Computed values

Compound & Space group & Method & Result \\
\hline
La3NiGa3 & C2/m & DFT-r2SCAN & states at the Fermi level per eV per atom of its element (La 5d) 0.81; states at the Fermi level per eV per atom of its element (La 4f) 0.087; states at the Fermi level per eV per atom of its element (Ni 3d) 0.53; states at the Fermi level per eV per atom of its element (Ga 4s) 0.029; states at the Fermi level per eV per atom of its element (Ga 4p) 0.58 \\
CrRuSb6 & C2/m & r2SCAN+rVV10 & states at the Fermi level per eV per atom of its element (Cr 3d) 0.48; states at the Fermi level per eV per atom of its element (Ru 4d) 0.90; states at the Fermi level per eV per atom of its element (Sb 5s) 0.012; states at the Fermi level per eV per atom of its element (Sb 5p) 0.43 \\
1T-PdS2 & - & r2SCAN+rVV10 & states at the Fermi level per eV per atom of its element (Pd 4d) 0.24; states at the Fermi level per eV per atom of its element (S 3p) 0.25 \\
NiO4Rh & Cmmm & r2SCAN+U & states at the Fermi level per eV per atom of its element (Ni 3d) 0.29; states at the Fermi level per eV per atom of its element (Rh 4d) 0.74; states at the Fermi level per eV per atom of its element (O 2p) 0.37 \\
GeSiTi & Cmcm & DFT-r2SCAN & states at the Fermi level per eV per atom of its element (Ti 3d) 0.51; states at the Fermi level per eV per atom of its element (Ge 4s) 0.004; states at the Fermi level per eV per atom of its element (Ge 4p) 0.057; states at the Fermi level per eV per atom of its element (Si 3p) 0.074 \\
MgPt3 & I4/mmm & DFT-r2SCAN & states at the Fermi level per eV per atom of its element (Pt 5d) 0.87 \\
Ag6CdTe4 & I-42m & r2SCAN+rVV10 & states at the Fermi level per eV per atom of its element (Ag 4d) 0.002; states at the Fermi level per eV per atom of its element (Cd 4d) 0.00; states at the Fermi level per eV per atom of its element (Te 5s) 0.00; states at the Fermi level per eV per atom of its element (Te 5p) 0.015 \\
Ni6O24P7 & P21/m & r2SCAN+U & states at the Fermi level per eV per atom of its element (Ni 3d) 0.41; states at the Fermi level per eV per atom of its element (P 3p) 0.004; states at the Fermi level per eV per atom of its element (O 2p) 0.31 \\
PdSe3Te4Y8 & R-3m & r2SCAN+rVV10 & states at the Fermi level per eV per atom of its element (Y 4d) 0.65; states at the Fermi level per eV per atom of its element (Pd 4d) 0.049; states at the Fermi level per eV per atom of its element (Te 5s) 0.004; states at the Fermi level per eV per atom of its element (Te 5p) 0.081; states at the Fermi level per eV per atom of its element (Se 4p) 0.043 \\
Fe2MnSi & P4/mmm & DFT-r2SCAN & states at the Fermi level per eV per atom of its element (Fe 3d) 0.32; states at the Fermi level per eV per atom of its element (Mn 3d) 0.38; states at the Fermi level per eV per atom of its element (Si 3p) 0.094 \\
PdRh5Ti3 & P63/mcm & DFT-r2SCAN & states at the Fermi level per eV per atom of its element (Ti 3d) 0.62; states at the Fermi level per eV per atom of its element (Rh 4d) 0.53; states at the Fermi level per eV per atom of its element (Pd 4d) 0.22 \\
AlC3La3 & Pmma & r2SCAN+rVV10 & states at the Fermi level per eV per atom of its element (La 5d) 0.62; states at the Fermi level per eV per atom of its element (La 4f) 0.070; states at the Fermi level per eV per atom of its element (Al 3p) 0.44; states at the Fermi level per eV per atom of its element (C 2p) 0.19 \\